Calculated properties

Within DFT (r2SCAN), SmAuSn (space group P63mc) is found to have a single-axis rms displacement u_rms (Sm, 0 K) of 0.035 Å, a single-axis rms displacement u_rms (Au, 0 K) of 0.037 Å and a single-axis rms displacement u_rms (Sn, 0 K) of 0.036 Å.
The Ga 2p core level of InGa7Sb8 (space group F-43m) (reference: gallium, in space group 64) was studied in DFT (r2SCAN), where its electron binding energy with the valence band edge E_v taken as zero equals 1116.85 eV, its XPS binding energy shift equals 0.45 eV, its initial-state term of the binding energy shift ΔE_B equals 0.06 eV and its core-level shift due to final-state effects equals 0.40 eV.
Within HSE06+SOC, holes in Cd4Te3Se (space group Pmm2) is found to have a peak τ-scaled power factor σS²/τ at room temperature under the constraint abs(S) ≥ 100 μV K⁻¹ of 5.9 ×10¹⁰ W/(m K² s).
Free carriers (electrons) in Sr3(BO3)P (space group P63/mmc, hexagonal) was studied in HSE06+SOC, where its peak τ-scaled power factor σS²/τ at room temperature under the constraint abs(S) ≥ 100 μV K⁻¹ equals 2.6 ×10¹⁰ W/(m K² s).
Mg2P2Se6 (space group R-3, rhombohedral) was studied in r2SCAN+rVV10 and r2SCAN, where its averaged LO-phonon energy E_LO equals 35 meV.
Within DFT (r2SCAN), Y2Ag3BiS6 (space group C2/m, monoclinic) (remark: without LO-TO splitting) is found to have an ω_max(Γ) of 276 cm^-1.
Within HSE06+SOC, holes in the valence band of GaAl3N4 (space group Pmn21, orthorhombic) is found to have a thermopower S with 1e+18 carriers/cm³ at 900 K of 767 μV K⁻¹, a thermopower S with 1e+19 carriers/cm³ at 900 K of 569 μV K⁻¹, a thermopower S with 1e+20 carriers/cm³ at 900 K of 374 μV K⁻¹ and a thermopower S with 1e+21 carriers/cm³ at 900 K of 202 μV K⁻¹.
Within hybrid DFT (HSE06), holes in the valence band of Dy2CdGe2 (space group P4/mbm, tetragonal) is found to have a largest ratio of power factor to scattering time at room temperature of 0.0057 ×10¹⁰ W/(m K² s), a largest ratio of power factor to scattering time at 600 K of 0.079 ×10¹⁰ W/(m K² s) and a largest ratio of power factor to scattering time at 900 K of 0.73 ×10¹⁰ W/(m K² s).